Computed values

Within GGA-PBEsol, a lone Mo atom adsorbed on Ti(0001) with both in-plane lattice constants expanded by 3% (remark: functionals disagree on its spin) is found to have a shortest distance to an Ti atom at the most stable adsorption site of 2.35 Å, a had at the global-minimum site (zero at the clean surface's outermost atom) of 1.49 Å and a magnitude of the adatom's Hirshfeld magnetic moment (spin only) at the lowest-energy site of 0.00 Bohr magnetons.